Simulation summary

Within r2SCAN+rVV10, CaGe5Br12 (C2/m) is found to have an average QTAIM charge of Ca of 1.54 e, an average QTAIM charge of Ge of 1.00 e and an average QTAIM charge of Br of -0.54 e.

Within r2SCAN+rVV10, orthorhombic Ba2LaAlTe5 (No. 36) is found to have an average QTAIM charge of Ba of 1.42 e, an average QTAIM charge of La of 1.73 e, an average QTAIM charge of Al of 1.91 e and an average QTAIM charge of Te of -1.30 e.

Within r2SCAN+U, cubic Cr3B7O13Br boracite is found to have an average QTAIM charge of Cr of 1.51 e, an average QTAIM charge of B of 2.43 e, an average QTAIM charge of O of -1.60 e and an average QTAIM charge of Br of -0.77 e.

ErRu2Ge2 (I4/mmm) was studied in DFT-r2SCAN, where its average QTAIM charge of Er equals 1.73 e, its average QTAIM charge of Ru equals -0.68 e and its average QTAIM charge of Ge equals -0.19 e.

monoclinic ordered GeI0.5Br1.5 (No. 12) was studied in r2SCAN+rVV10, where its average QTAIM charge of Ge equals 0.93 e, its average QTAIM charge of I equals -0.35 e and its average QTAIM charge of Br equals -0.51 e.

Within DFT-r2SCAN, trigonal Ca2RuZn6 (No. 164) is found to have an average QTAIM charge of Ca of 1.36 e, an average QTAIM charge of Ru of -1.03 e and an average QTAIM charge of Zn of -0.28 e.

Within r2SCAN+rVV10, orthorhombic Sr2ZnSbP (No. 36) is found to have an average QTAIM charge of Sr of 1.43 e, an average QTAIM charge of Zn of 0.18 e, an average QTAIM charge of Sb of -1.34 e and an average QTAIM charge of P of -1.70 e.

AmS2I2 (P-1) was studied in r2SCAN+rVV10, where its average QTAIM charge of Am equals 1.69 e, its average QTAIM charge of S equals -0.34 e and its average QTAIM charge of I equals -0.51 e.

Within DFT-r2SCAN, beta-zirconium oxide phosphate is found to have an average QTAIM charge of Zr of 2.78 e, an average QTAIM charge of P of 3.91 e and an average QTAIM charge of O of -1.49 e.

Within DFT-r2SCAN, monoclinic PrP2 (praseodymium diphosphide) (No. 14) is found to have an average QTAIM charge of Pr of 1.69 e and an average QTAIM charge of P of -0.84 e.

trigonal WMo2Se2S4 (No. 156) was studied in r2SCAN+rVV10, where its average QTAIM charge of W equals 1.14 e, its average QTAIM charge of Mo equals 1.33 e, its average QTAIM charge of Se equals -0.56 e and its average QTAIM charge of S equals -0.67 e.

monoclinic LaBSe3 (No. 14) was studied in DFT-r2SCAN, where its average QTAIM charge of La equals 1.87 e, its average QTAIM charge of B equals 0.64 e and its average QTAIM charge of Se equals -0.84 e.

monoclinic LiPdF4 (No. 14) was studied in DFT-r2SCAN, where its average QTAIM charge of Li equals 0.93 e, its average QTAIM charge of Pd equals 1.64 e and its average QTAIM charge of F equals -0.64 e.

Within r2SCAN+rVV10, triclinic C6H15Cl2N (No. 2) is found to have an average QTAIM charge of C of 0.13 e, an average QTAIM charge of H of 0.09 e, an average QTAIM charge of N of -1.07 e and an average QTAIM charge of Cl of -0.54 e.

Within DFT-r2SCAN, tetragonal Sc5SnSe4 (No. 87) is found to have an average QTAIM charge of Sc of 1.58 e, an average QTAIM charge of Sn of -1.79 e and an average QTAIM charge of Se of -1.53 e.

monoclinic Ca2Ru2Si2B (No. 12) was studied in DFT-r2SCAN, where its average QTAIM charge of Ca equals 1.41 e, its average QTAIM charge of Ru equals -1.12 e, its average QTAIM charge of Si equals -0.15 e and its average QTAIM charge of B equals -0.29 e.

Within DFT-r2SCAN, Sr2LaCu6 (P6/mmm) is found to have an average QTAIM charge of Sr of 1.33 e, an average QTAIM charge of La of 1.47 e and an average QTAIM charge of Cu of -0.69 e.

orthorhombic Cs2NaTaSe4 (No. 70) was studied in r2SCAN+rVV10, where its average QTAIM charge of Cs equals 0.81 e, its average QTAIM charge of Na equals 0.84 e, its average QTAIM charge of Ta equals 1.80 e and its average QTAIM charge of Se equals -1.06 e.

Within r2SCAN+rVV10, triclinic C12H12I3N2Sb (No. 2) is found to have an average QTAIM charge of N of -1.37 e, an average QTAIM charge of H of 0.07 e, an average QTAIM charge of C of 0.17 e, an average QTAIM charge of Sb of 1.29 e and an average QTAIM charge of I of -0.47 e.

Nb3Cr3C (Fd-3m) was studied in DFT-r2SCAN, where its average QTAIM charge of Nb equals 1.02 e, its average QTAIM charge of Cr equals -0.37 e and its average QTAIM charge of C equals -1.95 e.

Within DFT-r2SCAN, monoclinic Sr2VN3 (No. 15) is found to have an average QTAIM charge of Sr of 1.50 e, an average QTAIM charge of V of 1.88 e and an average QTAIM charge of N of -1.62 e.

C14H14N4O3S (P21) was studied in r2SCAN+rVV10, where its average QTAIM charge of C equals 0.44 e, its average QTAIM charge of H equals 0.21 e, its average QTAIM charge of O equals -1.27 e, its average QTAIM charge of N equals -1.34 e and its average QTAIM charge of S equals -0.04 e.

Within DFT-r2SCAN, cubic NbMnFeGa (No. 216) is found to have an average QTAIM charge of Nb of 0.60 e, an average QTAIM charge of Mn of 0.07 e, an average QTAIM charge of Fe of -0.24 e and an average QTAIM charge of Ga of -0.43 e.

tetragonal Rb2UTe4 (No. 139) was studied in r2SCAN+rVV10, where its average QTAIM charge of Rb equals 0.82 e, its average QTAIM charge of U equals 1.69 e and its average QTAIM charge of Te equals -0.84 e.

Within r2SCAN+U, orthorhombic FeF2 (iron(II) fluoride) (No. 60) is found to have an average QTAIM charge of Fe of 1.61 e and an average QTAIM charge of F of -0.81 e.

Within DFT-r2SCAN, orthorhombic La4NiGe3 (No. 25) is found to have an average QTAIM charge of La of 1.24 e, an average QTAIM charge of Ni of -1.07 e and an average QTAIM charge of Ge of -1.29 e.

Within r2SCAN+U, orthorhombic TlCoCl3 (thallium cobalt trichloride) (No. 61) is found to have an average QTAIM charge of Tl of 0.81 e, an average QTAIM charge of Co of 1.26 e and an average QTAIM charge of Cl of -0.69 e.

orthorhombic CaPdZn (No. 62) was studied in DFT-r2SCAN, where its average QTAIM charge of Ca equals 1.37 e, its average QTAIM charge of Pd equals -1.24 e and its average QTAIM charge of Zn equals -0.13 e.

monoclinic AuSn3As (No. 12) was studied in r2SCAN+rVV10, where its average QTAIM charge of Au equals -1.04 e, its average QTAIM charge of Sn equals 0.56 e and its average QTAIM charge of As equals -0.64 e.

Within DFT-r2SCAN, garnet-type Ca3Ga2Ge3O12 is found to have an average QTAIM charge of Ca of 1.62 e, an average QTAIM charge of Ga of 2.06 e, an average QTAIM charge of Ge of 2.43 e and an average QTAIM charge of O of -1.35 e.

orthorhombic ScZn2In (No. 63) was studied in DFT-r2SCAN, where its average QTAIM charge of Sc equals 1.42 e, its average QTAIM charge of Zn equals -0.45 e and its average QTAIM charge of In equals -0.53 e.

triclinic C18H8CuF4N2O4 (No. 2) was studied in r2SCAN+rVV10, where its average QTAIM charge of N equals -1.31 e, its average QTAIM charge of H equals 0.11 e, its average QTAIM charge of Cu equals 1.20 e, its average QTAIM charge of C equals 0.45 e, its average QTAIM charge of O equals -1.23 e and its average QTAIM charge of F equals -0.68 e.